DFT results

Formula & Space group & Case & Method & Cell volume per atom [Å^3/atom] \\
\hline
SrMgSe$_{2}$ & R3m, no. 160 & - & r2SCAN & 25.4 \\
LaLuNSeF & C2/m, no. 12 & - & PET-MAD-S 1.6 (machine-learned potential) & 20.5 \\
Gd$_{2}$BiO$_{2}$ & I4/mmm, no. 139 & +0.5% [001] uniaxial strain & HSE06 & 21.0 \\
Mg$_{2}$Zn$_{3}$CdSe$_{2}$Te$_{4}$ & C2, no. 5 & - & r2SCAN & 29.0 \\
Zr8Co2NiPd & P422 & - & r2SCAN & 18.7 \\
VZr$_{3}$Ti$_{2}$N$_{6}$ & P-3m1, no. 164 & - & PET-OMat-S (machine-learned potential) & 10.8 \\
ordered In$_{0.75}$Al$_{0.25}$P & Pm, no. 6 & - & BEEF-vdW & 25.1 \\
ordered InSe$_{2.5}$S$_{0.5}$ & P1, no. 1 & - & r2SCAN+D3(BJ) & 28.0 \\
ScNi$_{3}$B$_{2}$ & P6/mmm, no. 191 & - & HSE06 & 10.3 \\
ordered LaAlSe$_{0.5}$S$_{1.5}$ & Cm, no. 8 & - & BEEF-vdW & 23.5 \\
Sc$_{3}$VO$_{4}$Br$_{4}$ & Fmm2, no. 42 & - & r2SCAN+D3(BJ)-ATM & 19.8 \\
HfTaPt$_{10}$ & C2/m, no. 12 & - & HSE12s & 15.5 \\
HfMoGe & Pnma & - & r2SCAN+D3(BJ) & 16.9 \\
Al6P5Sb & P3m1 & - & r2SCAN & 21.9 \\
Ba2AgSb & R3m & - & WC & 41.9 \\
MgAg$_{2}$SiSe$_{4}$ & I-42m, no. 121 & - & SCAN & 24.9 \\